At the RPBE level, an isolated Cu adatom on Mo(110) with 25% Ru in the top layer (remark: not checked against measurements; the added element's arrangement is assumed) shows a hopping barrier along the easiest diffusion direction of 0.290 eV.
According to r2SCAN+rVV10, an isolated Ru adatom on Cu(111) with 25% Al in the top layer (remark: not checked against measurements; functionals disagree on its spin; the added element's arrangement is assumed) has a hopping barrier along the easiest diffusion direction of 0.109 eV.